Computed values

When O9SnSr3Ti2 (P-3m1) is calculated with rigid-ion Morse (force field), the elastic constant C44 is 85.92 GPa, the Hill-averaged Poisson ratio is 0.260, the v_L (polycrystal) is 7.250 km/s, the polycrystalline transverse sound velocity is 4.132 km/s and the Debye characteristic temperature from elastic data is 588.9 K.

We ran MACE-MPA-0 (machine-learned potential) on Cd3S6Se2Zn5 (P3m1) and found that its elastic constant C44 is 14.80 GPa, its Hill-averaged Poisson ratio is 0.338, its v_L (polycrystal) is 4.281 km/s, its polycrystalline transverse sound velocity is 2.119 km/s and its Debye characteristic temperature from elastic data is 248.1 K.

When AgCd5 (P-6m2) is calculated with PET-OMAD-S (machine-learned potential), the elastic constant C44 is 14.22 GPa, the Hill-averaged Poisson ratio is 0.408, the v_L (polycrystal) is 2.958 km/s, the polycrystalline transverse sound velocity is 1.167 km/s and the Debye characteristic temperature from elastic data is 145.8 K.

When Mg3O8Si2Zn (R-3m) is calculated with rigid-ion Morse (force field), the elastic constant C44 is 95.85 GPa, the Hill-averaged Poisson ratio is 0.271, the v_L (polycrystal) is 8.957 km/s, the polycrystalline transverse sound velocity is 5.024 km/s and the Debye characteristic temperature from elastic data is 783.2 K.

We ran PET-OMAD-S (machine-learned potential) on Mo2Nb3W2 (R-3m) and found that its elastic constant C44 is 83.47 GPa, its Hill-averaged Poisson ratio is 0.351, its v_L (polycrystal) is 5.101 km/s, its polycrystalline transverse sound velocity is 2.442 km/s and its Debye characteristic temperature from elastic data is 322.7 K.

When F6InLa (R-3) is calculated with SevenNet-l3i5 (machine-learned potential), the elastic constant C44 is 24.52 GPa, the Hill-averaged Poisson ratio is 0.302, the v_L (polycrystal) is 3.889 km/s, the polycrystalline transverse sound velocity is 2.072 km/s and the Debye characteristic temperature from elastic data is 248.6 K.

We ran PBEsol on CaCuYZn (F-43m) and found that its elastic constant C44 is 36.07 GPa, its ħω_p (directional average) is 4.510 eV, its direction-averaged ρλ is 13.37 10⁻¹⁶ Ω m², its Hill-averaged Poisson ratio is 0.274, its v_L (polycrystal) is 4.403 km/s and its polycrystalline transverse sound velocity is 2.457 km/s.

When BaGaSr2 (P4mm) is calculated with SevenNet-0 (machine-learned potential), the elastic constant C44 is 7.65 GPa, the Hill-averaged Poisson ratio is 0.317, the v_L (polycrystal) is 2.786 km/s, the polycrystalline transverse sound velocity is 1.442 km/s and the Debye characteristic temperature from elastic data is 136.6 K.

We ran PET-MAD-S 1.6 (machine-learned potential) on Al2GaInSb4 (P-4m2) and found that its elastic constant C44 is 32.42 GPa, its Hill-averaged Poisson ratio is 0.280, its estimated Vickers hardness (empirical correlation) is 3.737 GPa, its v_L (polycrystal) is 4.062 km/s, its polycrystalline transverse sound velocity is 2.245 km/s and its Debye characteristic temperature from elastic data is 237.9 K.

When Ru2Ta (P-6m2) is calculated with PET-OMAD-S (machine-learned potential), the elastic constant C44 is 36.23 GPa, the Hill-averaged Poisson ratio is 0.399, the v_L (polycrystal) is 4.839 km/s, the polycrystalline transverse sound velocity is 1.988 km/s and the Debye characteristic temperature from elastic data is 273.2 K.

When La2N (P-3m1) is calculated with HSE06, the elastic constant C44 is 0.28 GPa.

When La3AlO (P4/mmm) is calculated with MACE-MPA-0 (machine-learned potential), the elastic constant C44 is 31.50 GPa, the Hill-averaged Poisson ratio is 0.332, the v_L (polycrystal) is 3.654 km/s, the polycrystalline transverse sound velocity is 1.831 km/s and the Debye characteristic temperature from elastic data is 210.8 K.

When As3BGa2 (P3m1) is calculated with PBEsol, the elastic constant C44 is 47.76 GPa, the Hill-averaged Poisson ratio is 0.237, the estimated Vickers hardness (empirical correlation) is 7.931 GPa, the v_L (polycrystal) is 5.363 km/s, the polycrystalline transverse sound velocity is 3.149 km/s and the Debye characteristic temperature from elastic data is 385.5 K.

When B2Ba2O6Sr (R-3m) is calculated with PET-OMAD-S (machine-learned potential), the elastic constant C44 is 25.72 GPa, the Hill-averaged Poisson ratio is 0.313, the v_L (polycrystal) is 5.062 km/s, the polycrystalline transverse sound velocity is 2.642 km/s and the Debye characteristic temperature from elastic data is 359.2 K.

When TaTiW2 (Fm-3m) is calculated with r²SCAN, the elastic constant C44 is 62.03 GPa, the Hill-averaged Poisson ratio is 0.376, the v_L (polycrystal) is 4.527 km/s, the polycrystalline transverse sound velocity is 2.022 km/s and the Debye characteristic temperature from elastic data is 267.1 K.

When PtTaZr (P4/nmm) is calculated with EAM (force field) (remark: doubtful: it relaxed to a cell whose proportions differ from the given one's by over 8%), the elastic constant C44 is 63.81 GPa, the Hill-averaged Poisson ratio is 0.375, the v_L (polycrystal) is 3.943 km/s, the polycrystalline transverse sound velocity is 1.764 km/s and the Debye characteristic temperature from elastic data is 221.2 K.

We ran MACE-MPA-0 (machine-learned potential) on Ir2Mo5Ta (P-4m2) and found that its elastic constant C44 is 61.56 GPa, its Hill-averaged Poisson ratio is 0.358, its v_L (polycrystal) is 5.114 km/s, its polycrystalline transverse sound velocity is 2.405 km/s and its Debye characteristic temperature from elastic data is 322.6 K.

We ran PBEsol on Ge7S5Se2 (R-3m) and found that its elastic constant C44 is 73.66 GPa, its Hill-averaged Poisson ratio is 0.202, its v_L (polycrystal) is 5.297 km/s, its polycrystalline transverse sound velocity is 3.237 km/s and its Debye characteristic temperature from elastic data is 394.0 K.

When AlGaPd2Sr (I-4m2) is calculated with PET-OMAD-S (machine-learned potential), the elastic constant C44 is 33.00 GPa, the Hill-averaged Poisson ratio is 0.374, the v_L (polycrystal) is 3.990 km/s, the polycrystalline transverse sound velocity is 1.792 km/s and the Debye characteristic temperature from elastic data is 222.9 K.

We ran PET-OMat-S (machine-learned potential) on C3VZr2 (I4/mmm) and found that its elastic constant C44 is 144.5 GPa, its Hill-averaged Poisson ratio is 0.210, its v_L (polycrystal) is 8.249 km/s, its polycrystalline transverse sound velocity is 4.997 km/s and its Debye characteristic temperature from elastic data is 721.8 K.

When AsBiGa2 (I-42d) is calculated with PBEsol, the elastic constant C44 is 38.97 GPa, the Hill-averaged Poisson ratio is 0.261, the v_L (polycrystal) is 3.771 km/s, the polycrystalline transverse sound velocity is 2.144 km/s and the Debye characteristic temperature from elastic data is 237.2 K.

We ran MACE-MPA-0 (machine-learned potential) on MoTaW4 (P-3m1) and found that its elastic constant C44 is 149.3 GPa, its Hill-averaged Poisson ratio is 0.327, its v_L (polycrystal) is 5.486 km/s, its polycrystalline transverse sound velocity is 2.784 km/s and its Debye characteristic temperature from elastic data is 366.1 K.

We ran MACE-MPA-0 (machine-learned potential) on Cd2Zn2S3Te (P3m1) and found that its elastic constant C44 is 10.78 GPa, its Hill-averaged Poisson ratio is 0.364, its v_L (polycrystal) is 3.656 km/s, its polycrystalline transverse sound velocity is 1.691 km/s and its Debye characteristic temperature from elastic data is 193.1 K.

We ran PBEsol on Li2CuSn (F-43m) and found that its elastic constant C44 is 59.13 GPa, its Hill-averaged Poisson ratio is 0.241, its v_L (polycrystal) is 4.457 km/s, its polycrystalline transverse sound velocity is 2.602 km/s and its Debye characteristic temperature from elastic data is 348.3 K.